DFT results

FeTaO4 (iron(III) tantalate) (space group P2/c, No. 13), (010) surface, slab: large | the study of adsorption in HSE06+D4 (starting from r²SCAN's structures) | E_ads of NH3 (HSE06+D4) -1.21 eV
monoclinic tungsten trioxide(001) slab (space group P21/c, No. 14) | the study of adsorption in HSE06+D4 (starting from r²SCAN's structures) | E_ads of NH3 (HSE06+D4) -1.42 eV
orthorhombic ferric molybdate(100) slab, slab: large | the study of adsorption in HSE06+D4 (starting from r²SCAN's structures) | E_ads of NH3 (HSE06+D4) -1.28 eV